Computed values

The reaction O-[C4H12NSi]* + MoO2Cl2 → O-MoOCl2(O[C4H12NSi])* at a full inhibitor layer of bis(dimethylamino)dimethylsilane (bound by SiMe2(NMe2)2 + H* → SiC4H12N* + C2H7N; 1.8 per nm²), less one molecule per cell, on amorphous Al2O3 with 7.2 OH per 100 Å² of surface (1.11 nm² supercell) was studied in r²SCAN+rVV10 (remark: an unconfirmed saddle; one patch of a glass that a learned potential made; other bonds change too; the slab has a lower form), where its reacting Si-O distance at the transition state (shorter of two) equals 1.71 Å, its reacting Si-O distance at the transition state (longer of two) equals 2.17 Å and its reacting Mo-O distance at the transition state equals 1.86 Å.
Y at the Ga position in monoclinic Ga2O3 (octahedral Ga site, neutral charge state, defect concentration 1 × 10²⁰ cm⁻³) was studied in PBEsol (partly with r²SCAN force constants) + T-matrix and Boltzmann transport (remark: the same calculation in r2SCAN missed its lab check), where its mean phonon-defect scattering rate from the mass change alone (1.5 THz) equals 0.041 ns⁻¹, its mean phonon-defect scattering rate from the mass change alone (2 THz) equals 0.18 ns⁻¹, its mean phonon-defect scattering rate from the mass change alone (3 THz) equals 1.2 ns⁻¹, its mean phonon-defect scattering rate from the mass change alone (4 THz) equals 5.5 ns⁻¹ and its mean phonon-defect scattering rate from the mass change alone (6 THz) equals 3.2 ns⁻¹.
An O atom (neighbours Zn at 1.95 Å (which has 4 O), Zn at 1.95 Å (4 O), Zn at 2.02 Å (4 O), In at 2.26 Å (6 O); 2.46 Å from the defect) at an O vacancy holding two H (charge +1; as two H on metals; the missing O was bonded to 2 In and 1 Ga; nearest metals Ga at 1.7 Å, In at 2.1 Å, Zn at 3.1 Å, In at 3.3 Å and Zn at 3.3 Å) in a-In–Ga–Zn–O with cation ratio In:Ga:Zn = 5:1:6 was studied in r2SCAN meta-GGA (remark: a learned potential made the glass; the structure isn't a minimum in HSE06; this form is never the stable one in HSE06), where its isotropic ¹⁷O hyperfine coupling equals -44.2 MHz, its principal ¹⁷O hyperfine value (smallest in size) equals -25.3 MHz, its principal ¹⁷O hyperfine value (middle in size) equals -25.6 MHz and its principal ¹⁷O hyperfine value (largest in size) equals -81.7 MHz.
Within PBEsol ΔSCF on r²SCAN+rVV10 geometries, an F atom (bonded to 3 W of the surface; one of 2 alike) of reacted SF6 (split into FS (on W) and 5 × F (on W)) on clean (110) surface of tungsten (at a coverage of 0.88/nm²) (remark: its lab check passed, but had no case like this; other products may be lower) is found to have a core-level F 1s binding energy (from the Fermi level, calibrated to one measured line) of 684.73 eV.
Within scalar-relativistic r²SCAN, an isolated pair of neutral Ru and Bi atoms (lowest electronic state found, spin-unrestricted) is found to have a net number of unpaired spins (0.4 Å apart) of 1, a net number of unpaired spins (0.45 Å apart) of 1, a net number of unpaired spins (0.5 Å apart) of 1, a net number of unpaired spins (0.6 Å apart) of 1, a net number of unpaired spins (0.7 Å apart) of 1 and a net number of unpaired spins (0.8 Å apart) of 1.
Within ωB97M-V//ωB97X-D3(BJ), the gas-phase dissociation SiH2(tBu)⁺ → SiH(tBu) + H⁺ (remark: not checked against measurements) is found to have a dissociation energy at 0 K of 9.47 eV.
Within r²SCAN + a Boltzmann size-effect model, Heusler InNi2Sc ((110) single crystal, in-plane transport perpendicular to [1-10], fully diffuse surface scattering (p = 0)) (remark: not checked against measurements; its bulk resistivity comes from a calculation that missed its lab check) is found to have a thin-film resistivity at 295 K (5 nm thick) of 20.2 μΩ cm, a thin-film resistivity at 295 K (10 nm thick) of 17.6 μΩ cm and a thin-film resistivity at 295 K (20 nm thick) of 16.2 μΩ cm.
Sc-substituted rutile TiO2 (8-f.u. supercell, 2 Sc_Ti, 1 oxygen vacancy) (most stable configuration found, (101)-oriented film pseudomorphic on IrO2, P1 symmetry, axes of the ideal rutile cell) was studied in DFT (PBEsol) (remark: the same calculation in r2SCAN+rVV10 missed its lab check; r2SCAN+rVV10 missed a lab check of how strain shifts anatase's soft mode; undoped rutile TiO2 comes out much too soft), where its soft-mode frequency along a equals 216 cm-1, its soft-mode frequency along b equals 216 cm-1, its soft-mode frequency along c equals 263 cm-1, its soft-mode share of the ionic permittivity along a equals 0.16, its soft-mode share of the ionic permittivity along b equals 0.17 and its soft-mode share of the ionic permittivity along c equals 0.16.
Al(CH3CH(CH2)CH3)2(ad) + IrCl(CO)3(ad) → Al(CH3CH(CH2)CH3)2Cl(ad) + Ir(CO)3(ad) on IrAl(110) (Al/Ir-terminated) was studied in rev-vdW-DF2 (remark: this method puts whole depositions too far uphill; an adsorbate has partly split), where its reaction energy (each species adsorbed separately) equals -0.69 eV.
Within r²SCAN+rVV10, PhSH adsorbed on amorphous Si2N2O with 1.7 NH2, 3.4 OH and 3.4 NH per nm² (molecularly adsorbed at 0.85 per nm²) (remark: one small patch, and a learned potential made the glass; the surface is metastable, as it has a lower form) is found to have a net Bader charge on the adsorbate of 0.03 e and a vacuum level shift on adsorption of 0.12 eV.
Within DFT (PBEsol), the Σ3 (112)[1-10] symmetric tilt grain boundary in fcc Ir (remark: not checked against measurements) is found to have a work of separation of 5.26 J/m².
the Mo(CH2CHCH2)4/HCOOH process for Mo, Mo(CH2CHCH2)4(g) + 12 HCOOH(g) → Mo(s) + 24 CO(g) + 22 H2(g) was studied in ωB97M-V with measured sublimation enthalpies (remark: this method missed its lab check), where its reaction enthalpy at 298 K equals 17.05 eV.
Cl substituting for Sc at the Σ11 (113)[1-10] symmetric tilt grain boundary in L12 Al3Sc (1.81 solute atoms per nm²) was studied in r2SCAN meta-GGA, where its shortest Cl-Sc distance equals 2.39 Å, its shortest Cl-Al distance equals 2.72 Å, its Bader charge of the Cl solute equals -0.96 e and its expansion normal to the boundary, relative to the clean one equals -0.02 Å.
An O atom (bonded to 2 In and 1 Ga; 3.71 Å from the defect) at an O vacancy holding one H (charge +1; as H on metal; the missing O was bonded to 3 In and 1 Ga; nearest metals In at 2.1 Å, Ga at 2.1 Å, In at 2.4 Å, In at 2.6 Å and In at 3.3 Å) in amorphous In-Ga-O with In:Ga = 2:1 was studied in r2SCAN meta-GGA (remark: not checked against measurements; a learned potential made the glass; without the cell's charged background, about 0.2 eV higher per unit of positive charge; with the core hole its sign may differ), where its initial-state O 1s binding-energy shift (relative to its element's mean in the defect-free film) equals -0.32 eV and its initial-state O 1s binding-energy shift (relative to the same atom without the defect) equals 0.27 eV.
a 2-atom Ta cluster on Ru(0001), with a full layer of H in fcc hollows (lowest form found, including any reaction with the surface) was studied in r²SCAN+rVV10 (remark: this method missed its lab check; it reacts with the surface, and a lower structure may well be missing), where its binding energy per atom against isolated adatoms (positive if bound) equals 0.69 eV, its energy per atom relative to the bulk metal equals 0.96 eV and its binding energy per atom against free atoms (positive if bound) equals 7.34 eV.
The I_2 stacking fault on (0001) in BeO (space group P6_3mc) (2% biaxial tensile strain in the plane, periodic repeat of 48 Å) was studied in r2SCAN meta-GGA (remark: not checked against measurements), where its calculated band gap without the fault equals 8.113 eV.
Within HSE06 hybrid DFT, B on Si's site next to interstitial Cu in α-quartz SiO2 (space group P3221) (charge -1, spin 1/2, about C2 symmetry, nucleus: O with 2 Si at 1.59 to 1.65 Å, 3.57 Å from the atom with the most spin, mean of 2 alike) (remark: this charge is never the stable one) is found to have a principal ¹⁷O hyperfine value (smallest in size) of -8.91 MHz, a principal ¹⁷O hyperfine value (middle in size) of -9.04 MHz, a principal ¹⁷O hyperfine value (largest in size) of -14.4 MHz and a core-polarization part of the isotropic ¹⁷O hyperfine coupling of 1.05 MHz.
Within ωB97M-V/SMD//B3LYP-D4, the intermediate in the aqueous cleavage of the Hf-N bond of Hf(OH)3-NH2 (a cluster model of the oxidised surface of a nitride of Hf) by F⁻ (3 further explicit waters, etchant at 1 mol/L, a path on which the metal first binds the new group; at this point: with the bond whole and a new group other than water on the metal) is found to have a Hf-N Wiberg bond order (bond to the leaving group) of 0.32, an intrinsic atomic orbital charge on the central Hf of 1.69 e, an intrinsic atomic orbital charge on the leaving N of -0.80 e and a Hf-F Wiberg bond order (new bond) of 0.60.
Within ωB97M-V//ωB97X-D3(BJ), gaseous GaMe(vinyl) (name: methyl(vinyl)gallium) is found to have a root-mean-square radius of the extra electron's orbital in the relaxed anion of 2.1 Å.
Within HSE06 on r²SCAN geometries, a Zn atom (bonded to 4 O; 3.23 Å from the defect) at an O vacancy holding one H (charge -1; as H on metal; the missing O was bonded to 3 In; nearest metals In at 1.6 Å, In at 2.1 Å, In at 2.2 Å, Ga at 2.9 Å and Ga at 3.5 Å) in InGaZnO4 quenched into the amorphous state at 3 K ps⁻¹ (remark: such values missed their lab check; a learned potential made the glass; metals trap two of the electrons, and in HSE06 such forms are almost never as stable as charge +1) is found to have a quadrupole coupling C_Q of ⁶⁷Zn of -28.3 MHz.
the gas-phase reaction MoF4Cl → MoF3Cl + F was studied in ωB97M-V//PBE0-D3(BJ), where its bond dissociation enthalpy at 298 K equals 371.1 kJ/mol, its Gibbs energy of reaction at 298 K and 1 bar equals 327 kJ/mol, its Gibbs energy of reaction at 500 K and 1 bar equals 297 kJ/mol and its Gibbs energy of reaction at 700 K and 1 bar equals 268 kJ/mol.
Within r²SCAN+rVV10, the reaction O-H* + Hf(MeCp)2Me2 → O-Hf(MeCp)2Me* + CH4 (Hf(MeCp)2Me2 = dimethylbis(methylcyclopentadienyl)hafnium) on amorphous TiO2 with 4.1 OH per 100 Å² of surface (1.46 nm² supercell) (remark: one patch of a glass that a learned potential made) is found to have a length of the new Hf-O bond in the product of 2.01 Å.
cyclo[CH2CH2CH2CH2CH2] adsorbed on Al-terminated γ-TiAl(110) was studied in rev-vdW-DF2, where its zero-point energy change on adsorption equals 0 eV, its net Bader charge on the adsorbate equals -0.09 e, its work function change on adsorption (one adsorbate per 1.37 nm²) equals -0.12 eV and its highest harmonic wavenumber of the adsorbate equals 2993 cm-1.
Within ωB97M-V//ωB97X-D3(BJ), the gas-phase dissociation GeMe(NMe2)⁺ → Ge(NMe2)⁺ + CH3 (remark: not checked against measurements) is found to have a dissociation energy at 0 K of 1.26 eV.
The reaction Si-C + H2O → Si-OH + H-C of one molecule with one Si-C bond in hydrogenated amorphous silicon carbide (SiC:H) with 42% H (modelled as Si40C44H60) (at one 1.86 Å bond picked as typical, with the attacked Si bonded to 1 H and 3 C, and the leaving C to 4 Si at angles of 95°, 104° and 109° to the bond) was studied in PBE0-D3(BJ) on r²SCAN+rVV10 geometries (remark: the glass is a bond-switching model), where its calculated gap of the cell at Γ (before the molecule comes) equals 4.47 eV, its calculated gap of the cell at Γ (with the molecule beside it, before it reacts) equals 4.46 eV, its calculated gap of the cell at Γ (at the transition state) equals 4.43 eV and its calculated gap of the cell at Γ (in the product) equals 4.47 eV.
Within transition-state theory on r²SCAN+rVV10, the reaction N-H* + HfI4 → N-HfI3* + HI at a full inhibitor layer of acetic acid (bound by AcOH + NH2* → C2H3O2* + NH3; 4.3 per nm²) on NH2/NH-terminated amorphous Si3N4 (4.3 NH2/nm², 4.3 NH/nm²) (cell footprint 1.16 nm², gas pressure set to 10 Pa) (remark: not checked against measurements; its edge-sharing tetrahedra may be unusually reactive; one patch of a glass that a learned potential made; the slab has a lower form; with estimated vibrations) is found to have a Arrhenius activation energy of the reaction from the adsorbed state (250 °C) of 1.76 eV, a log10 of the prefactor of the reaction from the adsorbed state in s⁻¹ (250 °C) of 13.1, a log10 of the rate constant of the reaction from the adsorbed state in s⁻¹ (250 °C) of -3.8, a log10 of the reverse rate constant in s⁻¹ (250 °C) of 9.2 and a log10 of the reaction probability per collision (250 °C) of -9.2.
an adatom of Se on free-standing monolayer 1T-HfSe2 was studied in rev-vdW-DF2 (remark: depends on the cell's size; not checked against measurements), where its binding energy of the free neutral atom to the sheet (positive if bound) equals 1.94 eV.
one W atom on a perfect InSe monolayer without a substrate was studied in r²SCAN+rVV10 (remark: not checked against measurements), where its barrier to pass through the sheet from its deepest site equals 2.54 eV.
The reaction O-H* + Ru(EtCp)(dmpd) → O-Ru(EtCp)* + Hdmpd (Ru(EtCp)(dmpd) = (2,4-dimethylpentadienyl)(ethylcyclopentadienyl)ruthenium) on amorphous Ta2O5 with 4.7 OH per 100 Å² of surface (1.27 nm² supercell) was studied in ωB97M-V//r²SCAN+rVV10 (remark: r2SCAN+rVV10 missed its lab check on barriers; a lower path may exist; one patch of a glass that a learned potential made; the saddle may be that of another motion; the slab has a lower form), where its activation barrier (from the adsorbed state) equals 0.77 eV and its transition-state energy (relative to the separated reactants) equals -0.80 eV.
A pair of carbon and hydrogen interstitials in Al2Cu (space group I4/mcm) (theta-phase structure, 96 sites per supercell, 3.86 Å from each other, bridged by 1 host atom, aluminum coordination 5-fold at C and 2-fold at H) was studied in r2SCAN meta-GGA, where its change in the relaxation volume on pairing equals -1.5 Å³, its largest displacement of a host atom equals 0.46 Å, its Bader charge of C equals -2.86 e, its shortest C-Al distance equals 1.95 Å, its Bader charge of H equals -0.89 e and its shortest H-Al distance equals 1.66 Å.
Within transition-state theory with Eckart tunneling on PW6B95-D3(BJ)//ωB97X-D3(BJ), the gas-phase reaction Al(CH3CH(CH3)O)(CH3)2 + Si(NH2)4 → Al(NHSi(NH2)3)(CH3)2 + CH3CH(CH3)OH (second reactant: a molecular model of an amino group; surface modeled: silicon nitride) (remark: not checked against measurements; overstated, as the saddle lies below the reactants) is found to have a log10 of the rate constant in cm³ molecule⁻¹ s⁻¹ (100 °C, high-pressure limit) of -12.7, a log10 of the rate constant in cm³ molecule⁻¹ s⁻¹ (200 °C, high-pressure limit) of -13.4, a log10 of the rate constant in cm³ molecule⁻¹ s⁻¹ (300 °C, high-pressure limit) of -13.9 and a log10 of the rate constant in cm³ molecule⁻¹ s⁻¹ (400 °C, high-pressure limit) of -14.2.
Within RPBE ΔSCF on r²SCAN+rVV10 geometries, a Ge atom (in Cl2Ge; bonded to 2 Cl, and to Ni of the surface) of reacted GeCl4 (split into Cl3Ge (on Ni and Si) and Cl (on Si)) on bare Pnma-NiSi(010) (shortest cell edge along b) (at a coverage of 0.89/nm²) (remark: not checked against measurements; the thin slab distorts; the surface is metastable, as it has a lower form; a 3p hole stands in for the 3d one; other products may be lower) is found to have a core-level Ge 3d5/2 binding-energy shift (relative to Ge bonded to 4 Cl in gaseous GeCl4, after adding the adsorbate-free surface's work function) of -4.22 eV.